Computed values

C1 F2 Sc2 in P-3m1, trigonal, silicon substituting for carbon, doped with 12.5% silicon by HSE06+D3 => calculated widest gap near the Fermi level 1.300 eV, calculated gap between filled and empty levels 1.300 eV
In1 S3 Si1 in P-31m, trigonal by HSE06+D3 => volume 22.2 Å³ per atom
Ba2 Bi2 S5 in C2/m, monoclinic, neutral sulfur monovacancy (site 2 of 3), supercell size: 36 atoms, reference: pure elements by r2SCAN+SOC (remark: doubtful: it includes the strain energy of another functional's geometry) => defect formation energy 2.22 eV
La1 O1 P1 Zn1 (100) in P4/nmm, tetragonal, 12.0 Å thick by MACE-MPA-0 (machine-learned potential) => surface energy 0.87 J/m²